r²SCAN with HSE06 band edges gives Fe_i in alpha-quartz GeO2 (#152) (in the growth that favours it most, with chemical potentials relative to the elements of -0.33 eV for Fe) (remark: a lower state may be missing; not checked against measurements) a formation energy at the VBM for charge state +2 of -5.29 eV, a formation energy at the VBM for charge state +1 of -1.30 eV, a formation energy at the VBM for charge state 0 of 3.65 eV, a formation energy at the VBM for charge state -1 of 7.97 eV, a formation energy at the VBM for charge state -2 of 13.60 eV and an E_form (EF at midgap) of 0.19 eV. rev-vdW-DF2 gives the band of the skeletal bend at N bonded to two C and Hf (mixed with the Hf-N stretch of N bonded to two C and Hf; bend of OH bonded to Hf and Zr; one mode per cell) at the reacting site after the step Zr-O-H* + Hf(NMe2)4 → Zr-O-Hf(NMe2)3* + HNMe2 (earlier: ZrCl4 binds at O-H and loses Cl as HCl, then H2O replaces the grafted group's Cl with OH, releasing HCl (three times)) on α-cristobalite SiO2(101) with 4.9 single silanols per nm² (1.6 nm² cell) (remark: such values missed their lab check in r2SCAN+rVV10; the product may have lower forms) a vibrational frequency in the harmonic approximation of 472 cm^-1. r2SCAN gives Si_Hf-V_O in zircon-type HfSiO4 (charge -2) a Bader charge of one O atom 2.7 Å from the defect center of -1.48 e, a Bader charge of one Hf atom 2.9 Å from the defect center of 2.61 e, a Bader charge of one O atom 2.9 Å from the defect center of -1.56 e, a Bader charge of one Si atom 3.0 Å from the defect center of 3.19 e, a Bader charge of one O atom 3.0 Å from the defect center of -1.58 e and a Bader charge of one Si atom 3.2 Å from the defect center of 3.19 e. HSE06 gives S_C-Ti_Si in 4H-SiC (4H polytype, charge 0, spin 1, on the quasi-cubic site of C and the quasi-cubic site of Si, about C3v symmetry, nucleus: Si with 4 C at 1.81 to 1.91 Å, 3.17 Å from the atom with the most spin, mean of 6 alike) (remark: the isotropic part lacks core polarization) a ²⁹Si Fermi contact term of -5.63 MHz and an axial component b of the ²⁹Si hyperfine tensor (A∥ = a + 2b) of -0.43 MHz.